Crystal	Space group	Method	Result
monoclinic Tl₂MnCr₂O₆ (thallium manganese chromium oxide)	P2₁/c	r2SCAN+rVV10	crystallographic density Dx 7.68 g/cm3; ΔE vs. competing phases 0 meV/atom; cohesive energy of the solid 4.89 eV atom⁻¹
tetragonal Ti₄ScC₄N	I4/m	r2SCAN meta-GGA	crystallographic density Dx 4.77 g/cm3; ΔE vs. competing phases 83 meV/atom; cohesive energy of the solid 6.94 eV atom⁻¹; DOS at the Fermi level 0.13 per eV per atom